Simulation summary

Within r2SCAN, Al₃B₅N₈ [P3m1] (external pressure of 2 GPa) is found to have a density of states within about 0.4 eV of the Fermi energy of 0.161 states/eV per atom.
Co₂Pd₃Si₁₀ [I4/mmm] (biaxial ε∥ = +1.6%, (001) plane) was studied in r2SCAN, where its density of states within about 0.4 eV of the Fermi energy equals 0.226 states/eV per atom and its mean in-plane normal stress in the tension-positive convention equals 1.662 GPa.